First-principles data

Crystal & Space group & Method & B0 [GPa] \\
\hline
AgCaGe2 & #11 & PET-OMat-S (machine-learned potential) & 54 \\
Pt12CrMn3 & #229 & r²SCAN & 229 \\
Co2MgAl & I4/mmm & r²SCAN & 152 \\
FeMnSi & #189 & PET-OMat-S (machine-learned potential) & 125 \\
Al2Zn2Y & #139 & PBEsol & 89 \\
Ir2NiO6 & P42/mnm & PET-OMat-S (machine-learned potential) & 218 \\
PtNi2CuAl4 & P4mm & PBEsol & 167 \\
GaCu2Ni3 & #65 & PBEsol & 194 \\